compound & space group & case & method & work function [eV] \\
\hline
Ir1 La3 Mg3 Pd2 & #189 & (10-10) surface, film 6.5 angstroms in thickness & DFT (r2SCAN) & 2.9 \\